Computed values

Co (P63/mmc), cleavage through a sheet of interstitial H in the (0001) plane, 6.37 H per nm² or 1 per 3 primitive cells of the plane, neutral cell, cut between atomic planes 1.98 Å apart by RPBE on rescaled PBEsol geometries (remark: not checked against measurements) -> relaxed W$_{sep}$ (total for the two surfaces) 3.15 J m-2
Cu (copper) (Fm$\bar{3}$m), brittle cleavage along a (111) sheet of Ru solutes occupying Cu lattice sites, 4.52 Ru per nm² or 1 per 4 primitive cells of the plane, neutral cell, cut between atomic planes 2.06 Å apart by RPBE on rescaled r2SCAN geometries (remark: not checked against measurements) -> relaxed W$_{sep}$ (total for the two surfaces) 2.51 J m-2
Al (aluminum) (Fm$\bar{3}$m), cleavage along a (111) plane decorated with H interstitials, 14.52 H per nm² or 1 per primitive cell of the plane, neutral cell, cut between atomic planes 2.30 Å apart by RPBE on rescaled r2SCAN geometries (remark: not checked against measurements; the guests by themselves already part the crystal) -> relaxed W$_{sep}$ (total for the two surfaces) 0.839 J m-2
MoSi2 (I4/mmm), cleavage on the (110) plane, C11b structure, cut between atomic planes 2.26 Å apart, with Mo and Si outermost on both sides by RPBE on rescaled r2SCAN geometries (remark: not checked against measurements) -> work of cleavage into two relaxed (1×1) surfaces 4.03 J m-2, rigid W$_{sep}$ (both faces together, unrelaxed) 4.18 J m-2, maximum traction under rigid separation (estimated at the r2SCAN peak-traction opening) 33.0 GPa
Nb (niobium) (Im$\bar{3}$m), mode I cleavage on (110), cut between atomic planes 2.34 Å apart by PBEsol on rescaled r2SCAN geometries (remark: not checked against measurements) -> work of cleavage into two relaxed (1×1) surfaces 4.62 J m-2, rigid W$_{sep}$ (both faces together, unrelaxed) 4.71 J m-2, maximum traction under rigid separation (estimated at the r2SCAN peak-traction opening) 26.6 GPa
Ru (ruthenium) (P6$_{3}$/mmc), brittle cleavage along a (0001) sheet of Sc solutes occupying Ru lattice sites, 3.95 Sc per nm² or 1 per 4 primitive cells of the plane, neutral cell, cut between atomic planes 2.13 Å apart by r²SCAN (remark: not checked against measurements) -> relaxed W$_{sep}$ (total for the two surfaces) 4.99 J m-2
C54 TiSi2(001) / about 5 Å of melt-quenched TiN / C54 TiSi2(001) junction, the lowest in energy of 3 small samples, listed from the bottom up, close-packed rows parallel, with a the shortest axis and c the longest by RPBE (remark: the same calculation in r2SCAN missed its lab check; a learned potential made the glass; the film has reacted with the leads; the parted faces rebuild) -> relaxed work of separation at the weakest rigid cut 2.67 J m-2
Si (Fd-3m), cleavage on the (100) plane, cut between atomic planes 1.36 Å apart by HSE06 on r2SCAN geometries (remark: not checked against measurements) -> work of cleavage into two relaxed (1×1) surfaces 4.72 J m-2
Al$_{3}$Sc (scandium trialuminide) (Pm$\bar{3}$m), mode I cleavage on (100), L12 structure, cut between atomic planes 2.04 Å apart, with Al and Sc outermost on one side and Al on the other by PBEsol on rescaled r2SCAN geometries (remark: not checked against measurements) -> work of cleavage into two relaxed (1×1) surfaces 2.98 J m-2, rigid W$_{sep}$ (both faces together, unrelaxed) 3.00 J m-2, maximum traction under rigid separation (estimated at the r2SCAN peak-traction opening) 20.8 GPa
Rh (rhodium) (Fm$\bar{3}$m), mode I cleavage on (111), cut between atomic planes 2.19 Å apart by r2SCAN+rVV10 on r2SCAN geometries (remark: not checked against measurements) -> work of cleavage into two relaxed (1×1) surfaces 5.31 J m-2, rigid W$_{sep}$ (both faces together, unrelaxed) 5.38 J m-2, maximum traction under rigid separation (estimated at the r2SCAN peak-traction opening) 37.1 GPa
TaC (tantalum carbide) (Fm$\bar{3}$m), mode I cleavage on (110), cut between atomic planes 1.58 Å apart, with Ta and C outermost on both sides by RPBE on rescaled r2SCAN geometries (remark: not checked against measurements; may be of another magnetic state; may depend on the slab's thickness) -> work of cleavage into two relaxed (1×1) surfaces 5.99 J m-2
Ag (Fm-3m), cleavage through a sheet of Ge on Ag sites in the (111) plane, 3.42 Ge per nm² or 1 per 4 primitive cells of the plane, neutral cell, cut between atomic planes 2.37 Å apart by RPBE on rescaled r2SCAN geometries (remark: not checked against measurements) -> relaxed W$_{sep}$ (total for the two surfaces) 1.036 J m-2